3-atom Ir cluster on Si(100)-(2×1):Cl with one Cl on each dimer atom, minimum-energy geometry found, adsorbate–surface reaction allowed
functional: r²SCAN+rVV10
remark: may include a change of the surface itself; an atom lies within the surface; the lowest form lies wholly beneath the top layer; it reacts with the surface, and a lower structure may well be missing
minimum Ir–Ir distance within the cluster: 2.94 angstrom
Hirshfeld-partitioned net spin moment on the supported cluster: 0.4 μ_B
cluster–substrate binding energy excluding the relaxation of the detached cluster (positive = bound): 16.62 eV

YSi (yttrium monosilicide) in Cmcm, orthorhombic, antisite mixing between the sublattices, long-range atomic order 0.75, ordered limit 1, random limit 0
functional: r²SCAN on PBEsol geometries
remark: the lattice partly rebuilt itself on relaxing; a cell changed shape, which a film might not allow
N(E_F): 0.55 states/(eV atom)
energy per atom relative to the perfect crystal: 0.282 eV per atom

clean a-InGaZnO4, band of the Ga-C stretch of CH3 bonded to Ga (one mode per cell) at the reacting site before the step AlMe2* → AlMe* + Me* (earlier: AlMe3 monomer dissociates at its bond to Me), cell area 1.2 nm²
functional: r²SCAN+rVV10
remark: not checked against measurements; one small patch, and a learned potential made the glass
infrared intensity per cell for polarization perpendicular to the surface: 5.9 km/mol

α-cristobalite SiO2(101) slab bearing 4.9 single silanols (≡Si-OH) per square nanometer of surface, band of the bend of OH bonded to Si (mixed with the Si-O stretch of OH bonded to Si; the higher in wavenumber of 2 such; one mode per cell) at the reacting site before the step O-HfCl3* + iPrOH → O-HfCl2(OiPr)* + HCl (earlier: HfCl4 binds at O-H and loses Cl as HCl), cell area 1.6 nm²
functional: rev-vdW-DF2
remark: not checked against measurements
infrared intensity per cell for polarization perpendicular to the surface: 63 km/mol

the aqueous cleavage of the Si-N bond of Si(NH2)2F-N(SiH3)2 (a cluster model of silicon nitride) by water (helped by NH3), 3 further explicit waters, etchant at 1 mol/L, associative path
functional: ωB97M-V/C-PCM//B3LYP-D4
remark: this method missed its lab check
Gibbs free energy of the product complex relative to the separated reactants at 25 °C: -34.6 kJ/mol

YPtGe2 in Immm, orthorhombic, r2SCAN-relaxed structure, a < b < c
functional: HSE06
mean Fermi velocity v_F: 6.95 ×10⁵ m/s

reaction Rh(acac)(cod)* + O* → Rh(cyclo[CH2CH2CHCHCH2CHCHCH])(acac)* + OH* on Rh(100), acac: acetylacetonate, cod: 1,5-cyclooctadiene
functional: RPBE//rev-vdW-DF2
remark: this method puts whole depositions too far uphill
ΔE of reaction with adsorbates at infinite separation: -0.03 eV

SiHI2(ads) on NbSi2(10-12) (Si-term., 7.8 CH3O/nm² preadsorbed), surface cell area 1.53 nm²
functional: r²SCAN+rVV10//rev-vdW-DF2
remark: the same calculation in rev-vdW-DF2 missed its lab check on clean surfaces; the surface itself rearranges; includes a transfer of charge that depends on the cell, and is probably overstated
formation energy relative to HI(g), SiH4(g) and H2(g): -1.09 eV

hydroxylated α-Al2O3(0001) termination with 15.3 μ-OH/nm², surface O atom (bonded to 2 Al, and to Al of the adsorbate; accepting an H bond from O; 0.1 Å above the adsorbate-free surface's top heavy atom) beside the adsorbed product of the step O-AlEt2* + H2O2 → O-AlEt(OEt)* + H2O (earlier: AlEt3 monomer binds at O-H and loses Et as C2H6), adsorbate coverage of 0.73 per nm²
functional: HSE06 ΔSCF on r²SCAN+rVV10 geometries
remark: its lab check passed, but had no case like this; the product may have lower forms
BE(O 1s) relative to E_vac of the surface prior to adsorption (single-line experimental calibration): 533.97 eV
O 1s core-level shift with respect to the substrate line: -0.19 eV

monoclinic zirconium(IV) oxide in P21/c, monoclinic, complex formed by a niobium substitutional on zirconium and an yttrium substitutional on zirconium, charge +1, spin 1/2, about C1 symmetry, nucleus: Zr with 7 O at 2.07 to 2.19 Å, 2.19 Å from the atom with the most spin
functional: DD-PBE0 on HSE06 geometries
remark: the isotropic part is numerically unsure by about 3 MHz; the isotropic part lacks core polarization
isotropic ⁹¹Zr HFCC: 9.87 MHz

TiB2 (titanium diboride) in P6/mmm, hexagonal, AlB2-type, (0001)[1-100] shear, other stress components relaxed
functional: GGA-PBEsol
true shear stress τ at γ = 21%: 44.2 GPa
true shear stress τ at γ = 24.5%: 46.9 GPa
true shear stress τ at γ = 28%: 48.4 GPa
true shear stress τ at γ = 31.5%: 48.2 GPa
true shear stress τ at γ = 35%: 47.0 GPa

AlN(10-10) with coadsorbed OH and H, one on each first-layer Al and N atom, respectively, W atom (in F6W; bonded to 6 F, and to O of the surface) of reacted WF6 (turned into F6OW (with O from the slab, on Al)), adsorbate coverage of 1.08 per nm²
functional: r²SCAN+rVV10
remark: the surface is metastable, as it has a lower form; other products may be lower
minimum bond distance r_min(W–F): 1.84 angstrom
longest W–F bond: 2.25 angstrom
W(adsorbate)-O(surface) bond distance: 1.72 angstrom
perpendicular height above the outermost heavy atom of the adsorbate-free substrate: 1.8 angstrom

F-terminated rutile TiO2(110) with terminal and bridging fluorine densities of 5.2 and 5.2 nm⁻², respectively, etch step *TiF + *O + HF(g) + H2O(g) → *TiF-F + *O-H + H2O(g) (HF splitting its H-F bond over TiF and O, with H2O as the proton's relay), 1.15 nm² surface cell
functional: r²SCAN+rVV10
remark: not checked against measurements; an adsorbed atom ends beneath the surface; other bonds change too; sensitive to the slab's thickness; the surface is metastable, as it has a lower form
lowest reaction energy found among the sites, separated reactants to separated products: 0.07 eV

HfZrO4 (hafnium zirconate) in Pc, monoclinic, complex formed by an yttrium substitutional on hafnium and a vacant oxygen site, polar orthorhombic phase, Hf and Zr in alternate (001) planes, charge 0, spin 1/2, on the O site with 2 Hf and 1 Zr at a mean 2.11 Å, about C1 symmetry, nucleus: O with 2 Hf at 2.02 to 2.21 Å and 1 Zr at 2.15 Å, 4.05 Å from the atom with the most spin
functional: r²SCAN on HSE06 geometries
remark: in a test radical the isotropic part was over 25% off the all-electron value
isotropic hyperfine parameter a for ¹⁷O: -9.62 MHz
A_dip(¹⁷O) (A∥ = A_iso + 2A_dip): -2.53 MHz

gaseous phosphorus pentafluoride (PF5), F atom (bonded to P; F-P 1.58 Å; one of 2 alike), isolated molecule
functional: CCSD(T) with a fixed core hole on r²SCAN+rVV10 geometries
F 1s BE shift (reference: F attached to H in HF vapor): -0.08 eV

amorphous In-Ga-Zn oxide (In:Ga:Zn = 4:1:1), Ga atom (bonded to 4 O; 3.10 Å from the defect) at interstitial H (charge -1; as a hydroxyl; nearest metals Zn at 2.4 Å, In at 2.7 Å, In at 3.1 Å, Ga at 3.1 Å and Ga at 3.2 Å)
functional: r²SCAN
remark: such values missed their lab check; a learned potential made the glass; it may ionize in a larger cell; metals trap two of the electrons, and in HSE06 such forms are almost never as stable as charge +1; includes a lasting rearrangement of the glass
⁷¹Ga NMR quadrupolar coupling parameter C_Q: 19.9 MHz
η_Q: 0.86

bare Pd(111), ordered monolayer of the thiol C4H10S (R-SH → RS* + ½ H2, R = butyl)
functional: BEEF-vdW on rev-vdW-DF2 geometries
remark: not checked against measurements; r2SCAN+rVV10's magnetism here may be an artefact; a small difference, which magnifies errors
reaction energy ΔE_r per molecule inserted into the monolayer (from 3.81 to 4.36 molecules/nm², negative if downhill): -0.5 eV
reaction energy ΔE_r per molecule inserted into the monolayer (from 4.36 to 5.09 molecules/nm², negative if downhill): -0.7 eV

Ga-Zn-O in the amorphous phase (Ga:Zn at. ratio 1:1), O atom (bonded to 2 Ga and 2 Zn; 2.43 Å from the defect) at an O vacancy (charge +2; the missing O was bonded to 4 Zn; nearest metals Zn at 2.3 Å, Zn at 2.5 Å, Zn at 2.7 Å, Zn at 2.7 Å and Ga at 3.3 Å)
functional: r²SCAN
remark: such values missed their lab check; a learned potential made the glass
electric quadrupole coupling constant C_Q of the O-17 nucleus: 2.90 MHz
η_Q: 0.40

outward diffusion of O at the Ru(10-10) surface, the most weakly bound atom of an adsorbed layer of 14.4 O atoms/nm² (10 per cell), with the others left on the surface, from its most stable site 2.15 to 4.3 Å deep to that up to 2.15 Å deep
functional: r²SCAN+rVV10 on rescaled rev-vdW-DF2 geometries
remark: not checked against measurements
overall electronic energy barrier (w/o ZPVE): 1.41 eV

amorphous Ga2O3, Ga atom (neighbours O at 1.77, 1.84, 1.89 and 1.93 Å; nearest metal Ga at 3.11 Å; 2.41 Å from the defect) at interstitial H (charge +1; as a hydroxyl; nearest metals Ga at 2.4 Å, Ga at 2.5 Å, Ga at 2.7 Å, Ga at 3.0 Å and Ga at 3.5 Å)
functional: LAK ΔSCF on r²SCAN geometries
remark: not checked against measurements; a learned potential made the glass; includes a lasting rearrangement of the glass; without the cell's charged background, about 0.2 eV higher per unit of positive charge
Ga 2p core-level binding energy shift relative to the Ga average in the defect-free film: -0.31 eV

Ga-Zn-O in the amorphous phase (Ga:Zn at. ratio 1:2), O atom (neighbours Ga at 1.92 Å (which has 5 O), Zn at 1.93 Å (4 O), Zn at 1.94 Å (4 O)), undefected host, quenched structure no. 2, broadening width 1 eV, energies corrected to reproduce the experimental peak in ZnO
functional: LAK with a full core hole on r²SCAN geometries
remark: such values missed their lab check; a learned potential made the glass
O K-edge XANES onset energy at σ = 0.25 Mb: 531.58 eV
center of gravity of the O K-edge absorption from 528 to 548 eV: 538.73 eV
O K-edge NEXAFS peak position (1st of 3): 533.5 eV
hν at the 2nd of 3 O K-edge absorption maxima: 537.7 eV
O K-edge XANES peak position (peak 3 of 3): 545.8 eV

In-Ga-O in the amorphous phase (In:Ga at. ratio 3:1), Ga atom (bonded to 4 O; 3.24 Å from the defect) at interstitial H (charge -1; as H on metal; nearest metals Ga at 1.6 Å, Ga at 2.9 Å, In at 2.9 Å, In at 3.0 Å and Ga at 3.2 Å)
functional: LAK on r²SCAN geometries
remark: such values missed their lab check; a learned potential made the glass; usually not the lowest form at this charge
⁷¹Ga NMR quadrupolar coupling parameter C_Q: 11.8 MHz

rhombohedral lanthanum aluminium oxide in R-3c, rhombohedral, tin substitutional on aluminum, spin-polarized, total moment 1 μB at charge state 0 and 0 μB at charge state -1
functional: DD-r²SCAN
remark: one charge is never the lowest (negative U); such values missed their lab check
vertical absorption energy for exciting an electron from the defect at charge -1 to the conduction band: 2.43 eV
vertical emission energy for radiative hole capture at charge state -1: 3.82 eV

an O vacancy with added 2 H near the interface of SiO2 on the polar faces of GaN, 1.4 Å into the amorphous SiO2 from interface 2, the N face, (000-1), of GaN against SiO2
functional: HSE06
remark: one site in one model; includes a wider rearrangement of the stack; not checked against measurements
passivation energy referenced to molecular H2 (negative = exothermic, E_F at mid-gap of GaN): 0.03 eV

CeO2 (ceric oxide) in Fm-3m, cubic, CaF2-type, under pure shear stress on (001) along [100]
functional: r²SCAN
remark: past the first instability in r2SCAN; on a coarse k-mesh that may miss the band edges
E_g at the highest stress reached with r2SCAN: 2.19 eV

breaking of the Si-N bond of Si(OSiH3)2(NH2)-NHSiH3 by a pair of HF in water (silicon oxynitride cluster model), 1 M pre-complexed etchant, +3 explicit H2O, associative route
functional: ωB97M-V/C-PCM//B3LYP-D4
remark: this method missed its lab check; in ωB97M-V/SMD it lies below a neighboring minimum, so is no barrier from that side
relative Gibbs energy of the third transition state (Si-F bond formation, 25 °C, separated reactants = 0): -4.8 kJ/mol
Gibbs free energy change at 25 °C on going from the separated reactants to transition state 4 (breaking of the Si-N bond): -51.2 kJ/mol

reaction Al(C2H5)(acac)* → Al(acac)* + C2H5* on Al/Cu-terminated θ-CuAl2(101), acac: acetylacetonate
functional: optB88-vdW//rev-vdW-DF2
remark: this method puts whole depositions too far uphill
ΔE of reaction with adsorbates at infinite separation: 0.83 eV

diamond(111), with one H on each top C atom, after adsorbing 2.3 HF per nm², 0.88 nm² surface cell
functional: r²SCAN+rVV10
remark: a rebuilt layer, which a real surface needn't reach; from a provisional projection
mean ICOHP per H–F bond, added H with 1 F neighbours: -9.30 eV
average covalent bond order ICOBI between H and F for newly added H bonded to 1 F: 0.66

ferroelectric orthorhombic hafnium(IV) oxide, complex formed by a titanium substitutional on hafnium and a zirconium substitutional on hafnium, charge -2, spin 1, about C1 symmetry, nucleus: Zr with 7 O at 2.03 to 2.35 Å, part of the defect, 3.67 Å from the atom with the most spin
functional: r²SCAN on HSE06 geometries
remark: hardly checked against measurements for such a metal; the electron may be partly the host's own; the isotropic part lacks core polarization; in a test radical the isotropic part was over 25% off the all-electron value
⁹¹Zr dipolar hyperfine term T (A∥ = a_iso + 2T): -0.24 MHz

loss of H⁺ from [Ru(CH2N5)(H2O)5]⁺ to give [Ru(CH2N5)(OH)(H2O)4] in water, ligand, in any protonation state: 5-aminotetrazolate
functional: DLPNO-CCSD(T)/CBS//B3LYP-D4 plus ωB97M-V/SMD solvation with no outer waters and a literature proton hydration energy
remark: the same calculation in ωB97M-V/SMD missed its lab check; the method's mean absolute error on like measurements is 4.4 log units
dissociation constant (pKa, 25 °C): 11.9

V-for-Nb substitution in amorphous NbN, site-averaged
functional: RPBE on r²SCAN geometries
remark: not checked against measurements; a learned potential made the glass
site-substitution energy against elemental bulk V and Nb: 0.26 eV

pristine (111) facet of Ir, ordered monolayer of the sulfonic acid C12H26O3S (R-SO3H → RSO3* + ½ H2, R = dodecyl), 5.24 × 10¹⁴ molecules/cm², 1 per cell
functional: rev-vdW-DF2
remark: this kind of calculation missed its lab check
monolayer thickness d between the uppermost atoms of the uncoated substrate and of the molecules, neglecting H: 16.8 angstrom